Na4FeO4 [P-1] / r2SCAN+U and HSE06 / static dielectric constant 7.9